Computed values

| compound | case | functional | remark | result |
|---|---|---|---|---|
| freestanding HfO2 membrane with (011) faces and 8 cation layers, derived from the polar oIII polymorph (Pca2_1) | polar axis ∥ c, H2O adsorbed on both sides (2 per side per 37 Å² cell), the positive side losing 1 H⁺ per cell to the negative side | r²SCAN+rVV10 | not checked against measurements; sensitive to the arrangement of H; the k-mesh can miss a band edge | electron affinity from the bulk CBM at the positive polar surface 2.44 eV; electron affinity χ of the negatively poled surface, referenced to the bulk conduction band minimum 1.06 eV |
| freestanding ZrO2 membrane with (-101) faces and 8 cation layers, derived from the monoclinic P21/c polymorph | without adsorbed species | r²SCAN+rVV10 | not checked against measurements; the k-mesh can miss a band edge | electron affinity from the bulk CBM, averaged over both surfaces 2.53 eV |
| a free-standing (101) film of 8 cation layers cut from polar orthorhombic (Pca21) Hf0.5Zr0.5O2 | polar axis c, Hf and Zr in alternate planes, with 1 × (NH2⁻ added on the positive face and H⁺ added on the negative face) per 37 Å² cell | r²SCAN+rVV10 | not checked against measurements; sensitive to the arrangement of H; the k-mesh can miss a band edge | electron affinity from the bulk CBM at the positive polar surface 2.02 eV; electron affinity χ of the negatively poled surface, referenced to the bulk conduction band minimum 1.60 eV |